DFT results

1. GeCH6 [No. 146]: r²SCAN+D4 density 1.64 g/cc, energy relative to competing phases 122 meV/atom